Simulation summary

Formula, Symmetry, System, Method, Remark, Result, measured
Bi2O3, Pbcn, "Ge substituting for Bi, 12.5% Ge", PBEsol, -, calculated largest eigenvalue gap in the neighborhood of the Fermi level 1.891 eV; calculated E_gap (HOMO-LUMO) 0.000 eV, "undoped Bi2O3 (phase not stated): band gap = 2.8 eV (300 K, direct)"
Au5InGe (gold indium germanide), P4/mmm, -, LDA, -, DOS near EF (about ±0.4 eV) 0.318 states/eV per atom, -
Hf6NO, R-3, "neutral N vacancy, 32-atom cell, from the pure elements", MACE-MPA-0 (machine-learned potential), -, defect formation enthalpy ΔHf 4.1 eV, -
Ge2SiTa3V3, P-62m, -, PBEsol, -, elastic modulus C13 167.2 GPa; elastic modulus C33 238.2 GPa; elastic modulus C44 133.1 GPa; maximum zone-centre phonon frequency ω_max of the modelled cell 465.8 cm-1; highest spin moment of any atom 0.563 μ_B; TaVGe–TaVSi mixing energy (P-62m endmembers as reference) -12.46 meV atom⁻¹, -
Pt5Au intermetallic, P4/mmm, "point defect Ga_Pt (site 3 of 3), 1 in 20", r2SCAN, -, DOS near EF (about ±0.4 eV) 1.107 states/eV per atom, -
Sc6N5 (scandium nitride), C2/m, "point defect V_N^{0} (site 2 of 3), 33-atom cell", HISS, -, DOS near EF (about ±0.4 eV) 0.222 states/eV per atom, -
wurtzite SZn, -, "vanadium atom occupying a Zn lattice site, 1 in 24", MACE-MPA-0+D3(BJ) (machine-learned potential), -, substitution energy E_sub 1.0 eV, -
Pb4S2Se3Sn4Te3, P2/m, -, PET-MAD-S 1.6 (machine-learned potential), -, θD^el 194.5 K, -
As4Ga3In2Sb, I-4m2, "point defect As_In^{0}, 30-atom cell, from the pure elements", r2SCAN, -, defect formation enthalpy ΔHf 1.7 eV, -
B2Ba4N4O, Cmce, "point defect Al_B, 1 in 8", HSE06, -, substitution energy E_sub 3.6 eV, -
HfSe3, P21/m, "Rh substituting for Hf, 1 in 8", r2SCAN, doubtful: it includes the strain energy of another functional's geometry, substitution energy E_sub 5.0 eV, -
CaBiO3 (calcium bismuth oxide), R-3, -, HSE06, -, calculated electronic band gap 1.8 eV, -